[r2SCAN+rVV10] Ca-doped tetragonal (P42/nmc) ZrO2 with Ca on 3.12% of cation sites and compensating vacancies on 1.56% of O sites, on a (001) polar-phase template at -1% epitaxial strain, in its own energetically favored orientation, one Zr31CaO63 quasirandom configuration: volume/cation = 33.42 Å^3, (σ_xx + σ_yy)/2 with z along the plane normal, tensile positive = -2.7 GPa
[r2SCAN+rVV10] Al-doped tetragonal (P42/nmc) HfO2 with Al on 12.5% of cation sites and compensating vacancies on 3.12% of O sites, on a (111) polar-phase template at -2% epitaxial strain, in its own energetically favored orientation, one Hf28Al4O62 quasirandom configuration (remark: the tetragonal cell is distorted, and is tetragonal only on average): volume/cation = 32.38 Å^3, (σ_xx + σ_yy)/2 with z along the plane normal, tensile positive = -4.2 GPa
[r2SCAN+rVV10] layered hexagonal (held flat) GaN with Sc on 25% of the cation sites, clamped to the wurtzite phase's (0001) plane at 0% biaxial strain, one quasi-random Ga36Sc12N48 cell: volume/cation = 22.59 Å^3, ratio of lattice constants c/a = 1.496, (σ_xx + σ_yy)/2 with z along the plane normal, tensile positive = -20.1 GPa
[r2SCAN+rVV10] wz-Al0.75Sc0.25N with Zr and compensating vacancies on 6.25% and 2.08% of the cation lattice sites, respectively, (0001) film, equibiaxial strain -3%, one SQS realization, cell contents Al32Sc12Zr3N48: volume/cation = 22.29 Å^3, ratio of lattice constants c/a = 1.604, mean u parameter = 0.3888, (σ_xx + σ_yy)/2 with z along the plane normal, tensile positive = -10.2 GPa
[r2SCAN+rVV10] o-HfO2 (Pca2₁, polar), (101) film, biaxial strain ε = +1%, uniform switching, spacer layer becoming polar and polar layer becoming spacer: saddle-point volume per cation site = 35.32 Å^3, calculated E_g (at the transition state) = 5.42 eV
[r2SCAN+rVV10] layered hexagonal (held flat) Al0.75Sc0.25N with Ca on 2.08% of the cation sites and Hf on 2.08% of the cation sites, stress-free, one quasi-random Al34Sc12HfCaN48 cell: volume/cation = 21.66 Å^3, ratio of lattice constants c/a = 1.254
[r2SCAN+rVV10] Ca-doped tetragonal (P42/nmc) Hf0.5Zr0.5O2 with Ca on 6.25% of cation sites and compensating vacancies on 3.12% of O sites, on a (111) polar-phase template at 0% epitaxial strain, in its own energetically favored orientation, one Hf15Zr15Ca2O62 quasirandom configuration (remark: the tetragonal cell is distorted, and is tetragonal only on average): volume/cation = 33.66 Å^3, (σ_xx + σ_yy)/2 with z along the plane normal, tensile positive = 1.1 GPa
[r2SCAN+rVV10] polar orthorhombic (Pca21) ZrO2 with Gd on 6.25% of the cation sites and compensating vacancies on 1.56% of the O sites, (111) film at -1% biaxial strain, one quasi-random Zr30Gd2O63 cell, uniform polarization reversal through the tetragonal structure (remark: 4f levels left out): saddle-point volume per cation site = 34.10 Å^3, calculated E_g (at the transition state) = 4.18 eV
[r2SCAN+rVV10] wurtzite GaN with 16.7% Ca and 16.7% Ge on the cation sublattice, zero stress, single Ga32Ca8Ge8N48 SQS, lowest-energy unconstrained switching path found, 48 f.u. reversed: saddle-point volume per cation site = 24.69 Å^3, axial ratio c/a of the saddle-point configuration = 1.611, calculated E_g (at the transition state) = 1.23 eV
[r2SCAN+rVV10] layer-ordered wurtzite AlN with In on 8.33% of cation sites, all in every second (0001) cation layer, stress-free Al44In4N48 supercell, coherent polarization reversal via the layered hexagonal structure: saddle-point volume per cation site = 20.25 Å^3, axial ratio c/a of the saddle-point configuration = 1.274, calculated E_g (at the transition state) = 3.27 eV
[r2SCAN+rVV10] Zn-Ti co-doped h-BN-like GaN (25% Zn, 25% Ti of cation sites), constrained to be planar, zero external stress, random alloy modelled by one Ga24Zn12Ti12N48 SQS: volume/cation = 22.38 Å^3, ratio of lattice constants c/a = 1.349
[r2SCAN+rVV10] B1-phase Zn0.67Mg0.33O with Sr occupying 8.33% of cation sites, zero external stress, random alloy modelled by one Zn28Mg16Sr4O48 SQS: volume/cation = 20.24 Å^3
[r2SCAN+rVV10] wurtzite ZnO with Cd on 25% of the cation sites, (0001) film at +3% biaxial strain, one quasi-random Zn36Cd12O48 cell: volume/cation = 25.76 Å^3, ratio of lattice constants c/a = 1.489, mean u parameter = 0.4032, (σ_xx + σ_yy)/2 with z along the plane normal, tensile positive = 4.7 GPa
[r2SCAN+rVV10] polar orthorhombic (Pca21) Hf0.5Zr0.5O2 with Y on 6.25% of the cation sites and compensating vacancies on 1.56% of the O sites, (111) film, equibiaxial strain +2%, one SQS realization, cell contents Hf15Zr15Y2O63: volume/cation = 34.61 Å^3, mean polar displacement of the anions from their fluorite sites = 0.248 Å, (σ_xx + σ_yy)/2 with z along the plane normal, tensile positive = 6.3 GPa
[r2SCAN+rVV10] polar orthorhombic (Pca21) HfO2 with Nd on 12.5% of the cation sites and compensating vacancies on 3.12% of the O sites, zero stress, single Hf28Nd4O62 SQS, lowest-energy unconstrained switching path found, 32 f.u. reversed (remark: the polar phase is strongly distorted; 4f levels left out): saddle-point volume per cation site = 34.31 Å^3, calculated E_g (at the transition state) = 4.20 eV
[r2SCAN+rVV10] antipolar Pbca ZrO2 co-doped with 3.12% Nb on the cation sublattice and 1.56% N on the anion sublattice, zero external stress, random alloy modelled by one Zr31NbO63N SQS: volume/cation = 33.57 Å^3